| formula | method | remark | ΔrE for separately adsorbed species [eV] |
|---|---|---|---|
| reaction MoHCp(CO)* → MoH(Cp)* + CO* on Mo(110) | rev-vdW-DF2 | this method puts whole depositions too far uphill | 0.61 |